Computed values

GGA-PBEsol run on BaAlGaB2O7 in R3, under uniaxial strain of +1.2% in the [11-20] direction finished: volume = 15 Å³/atom
HSE run on HfPd2Pt in P4/mmm finished: highest zone-centre vibration of the computed cell = 219.3 cm⁻¹, energy of mixing from HfPd3 and HfPt3 in the Pm-3m structure = -18.57 meV/atom
HISS run on BeHg3S4 in I-42m, -1% biaxial strain in the (001) plane finished: lowest optical phonon at the zone centre (negative if imaginary) = 36.27 cm⁻¹
GGA-PBEsol run on V5Mo2 in R-3m, constrained to the Nb5Mo2 lattice finished: lowest optical phonon at the zone centre (negative if imaginary) = 130.0 cm⁻¹
LDA run on RhTeS2 in C2/m finished: energy of formation = -0.4 eV/atom
HSEsol run on BaSrCuO2Se in I4/mmm finished: calculated band gap = 0.0 eV
GGA-PBEsol run on LaIrSiN in P4/nmm (remark: without LO-TO splitting) finished: top optical phonon = 807 cm-1
GGA-PBEsol run on BaAu2HfSe3S in P1, constrained to the BaAg2HfSe3S lattice (remark: without LO-TO splitting) finished: top optical phonon = 344 cm-1
revPBE0 run on YSc2Al3N6 in P3m1 finished: calculated smallest direct gap = 2.904 eV
GGA-PBEsol run on CoGaSn in F-43m finished: volume = 17 Å³/atom
r²SCAN run on MgCd2STe2 in Cm (remark: doubtful) finished: hole mass (harmonic mean over directions) = 0.341 m_e
GAM run on YAlGa in P-6m2, constrained to the YAlSi lattice (remark: doubtful: it relaxed to a cell whose proportions differ from the given one's by over 8%) finished: resistivity times mean free path, ρλ (in the basal plane) = 16.82 10⁻¹⁶ Ω m², resistivity times mean free path, ρλ (along c) = 10.58 10⁻¹⁶ Ω m²